PET-MAD-S 1.6 (machine-learned potential) predicts that strontium magnesium bromide (SrMgBr4) in P4/mmm, #123 has a volume of 29.8 Å³ per atom.

PBE predicts that CsYZn8 intermetallic in C2/m, #12 has a N(E) within ~0.2 eV of E_F of 0.410 states/eV per atom.

PBEsol predicts that yttrium aluminum indium nitride (YAl2InN4) in I-4m2, #119 has a frequency of the lowest Γ-point optical mode (negative values denote imaginary frequencies) of -265.6 cm-1.

PBEsol predicts that WTiSi2 in Pmm2 (-1% biaxial strain in the (001) plane) has a volume of 14.3 Å³ per atom.

LDA gives Ga3Al2As4Sb in R3m, #160 a volume of 23.4 Å³ per atom.

rev-vdW-DF2 gives MnTiO2Br2 in Pmm2 (+1% uniaxial strain along [100]) a longest Br–X distance (X = first-shell neighbor) of 2.610 Å and a mean transverse strain ε_trans of -0.268 %.

PET-OMat-S (machine-learned potential) gives HfSi5N8 in I-4, #82 a frequency of the lowest Γ-point optical mode (negative values denote imaginary frequencies) of 87.49 cm-1.

CHGNet 0.3.0+D3(BJ) (machine-learned potential) predicts that KLaSn2O6 in P4/mmm (+2% uniaxial strain along [001], other dimensions held) has an E_strain of 4.055 meV per atom and a uniaxial tensile stress (negative in compression) of 4.638 GPa.

PBEsol gives ordered Ba0.5Sr0.5Cl2 in P4/mmm, #123 a volumetric mass density of 3.409 g/cc, a mean NN distance of 3.042 Å, a lattice parameter along the a axis of 5.006 Å, a c lattice constant of 7.129 Å and a Cl-site bond length averaged over the 10 nearest neighbours of 3.358 Å.

LDA predicts that Pb3S2Se in P-3m1, #164 (-0.8% biaxial strain in the (0001) plane) has an E_strain of 0.991 meV per atom and a mean in-plane stress (negative in compression) of -0.703 GPa.

vdW-DF-cx predicts that potassium lanthanum chloride (K3LaCl6) in Fm-3m, #225 has a volume of 36.8 Å³ per atom.

PET-OMat-S (machine-learned potential) gives scandium yttrium oxide (ScYO3) in P6_3/mmc, #194 (at 9 GPa) a volume of 13.5 Å³ per atom.

PBE+D3(BJ) predicts that Bi4Te2Se in R-3m, #166 (-0.8% uniaxial strain along [1-100]) has a lattice parameter along the a axis of 4.363 Å, a c lattice constant of 41.04 Å, a volumetric mass density of 8.574 g/cc, a mean NN distance of 3.061 Å, a shortest Bi nearest-neighbour distance of 3.041 Å and a longest Bi–X distance (X = first-shell neighbor) of 3.090 Å.

HSE06 gives tetragonal PbTiO3 (+3.6% biaxial strain in the (100) plane, other dimensions held) (remark: doubtful: it includes the strain energy of another functional's geometry) an E_strain of 10.09 meV per atom.

r2SCAN predicts that rubidium silver iodide (RbAgI2) in P-3m1, #164 (at 2 GPa) has a calculated E_gap of 2.89 eV.

PBE predicts that Ga5AlPAs5 in P3m1, #156 (+0.5% uniaxial strain along [1-100]) has a harmonic mean of the directional hole effective masses of 0.096 m₀, an E_strain of 0.158 meV per atom and a uniaxial tensile stress (negative in compression) of 0.548 GPa.

PBEsol predicts that scandium aluminum oxide (ScAl3O6) in Cm, #8 has a heat of formation of -3.20 eV/atom.

PBEsol gives ordered CdS0.375Te0.625 in P3m1, #156 (-1% uniaxial strain along [0001]) a volume of 30.4 Å³ per atom.

LDA predicts that magnesium cadmium zinc oxide (Mg2CdZn2O5) in R3m, #160 (+1.5% biaxial strain in the (10-10) plane) has a CBM effective mass of 0.17 m₀.

PBE+U gives cobalt indium oxide (Co6InO8) in I4/mmm, #139 a volume of 13.8 Å³ per atom.

GFN1-xTB (tight binding) predicts that InGaAlAs3 in P3m1 has a volume of 23.8 Å³ per atom.

PBE gives CsRbTeI6 in F-43m (+1.5% uniaxial strain along [001]) a CBM effective mass of 0.32 m₀.

PBE+D3 gives fluorite-type MgF2 a heat of formation of -3.41 eV/atom. In the lab, MgF2 (P42/mnm) shows a formation enthalpy of -263.5 kcal/mol (single crystal, 298 K).

PBE predicts that Y3Fe2In7 intermetallic in R-3m, #166 has a maximum atom-resolved spin moment of 2.430 μ_B.